Compound & Symmetry & Case & Theory & Remark & Result \\
\hline
monoclinic zirconium(IV) oxide & P2$_{1}$/c & silver substitutional on zirconium (Ag$_\text{Zr}$), charge 0, spin 1/2, about C1 symmetry, nucleus: Zr with 7 O at 2.08 to 2.18 Å, 2.08 Å from the atom with the most spin & PBEsol on HSE06 geometries & a lower, rearranged state exists & quadrupolar coupling constant of ⁹¹Zr -39.6 MHz; net unpaired spin inside the atomic Voronoi polyhedron -0.016 electrons \\
HfZrO4 & Pc & Al on Hf's site next to Y on Hf's site, polar orthorhombic phase, Hf and Zr in alternate (001) planes, charge -1, spin 1/2, about C1 symmetry, nucleus: Zr with 7 O at 2.06 to 2.33 Å, 3.62 Å from the atom with the most spin & HSE & this charge is never the stable one & quadrupolar coupling constant of ⁹¹Zr -28.7 MHz; asymmetry parameter of the electric-field-gradient (EFG) tensor 0.71; net unpaired spin inside the atomic Voronoi polyhedron -0.001 electrons; atomic s spin population ρ$_{s}$ (PAW sphere) -0.001 electrons; d-orbital spin population in the atom's PAW sphere -0.001 electrons \\